formula & system & functional & result \\
\hline
gas-phase silyl-transfer TS leading from the reactants ReCl5 and SiH4 to the products Re(SiH3)Cl4 and HCl & triplet pathway & ωB97X-D3(BJ) & d(H–Cl) of the forming bond 1.56 Å; Mayer bond order (MBO) of the H–Cl bond being formed 0.43 \\
an intermediate of the gas-phase protolysis IrCl3 + N2H4 → Ir(NH2NH)Cl2 + HCl & triplet, whose only reacting bonds are the old H-N and the new Ir-N & ωB97X-D3(BJ) & distance between the H and Cl atoms that become bonded in the reaction 1.93 Å; MBO(H–Cl) for the bond formed during the reaction 0.30 \\
the transition state of the gas-phase protolysis ZrCl4 + HBr → ZrBrCl3 + HCl & singlet path & ωB97X-D3(BJ) & d(H–Cl) of the forming bond 1.55 Å; Mayer bond order (MBO) of the H–Cl bond being formed 0.44 \\
transition state for the gas-phase protolysis reaction MoO(CH3O)2Cl2 + CH3OH → MoO(CH3O)3Cl + HCl & on the S = 0 spin surface & ωB97X-D3(BJ) & d(H–Cl) of the forming bond 1.45 Å; Mayer bond order (MBO) of the H–Cl bond being formed 0.66 \\
the transition state of the gas-phase protolysis CrO2Cl2 + N2H4 → CrO2(NH2NH)Cl + HCl & singlet path & ωB97X-D3(BJ) & d(H–Cl) of the forming bond 1.96 Å; Mayer bond order (MBO) of the H–Cl bond being formed 0.26 \\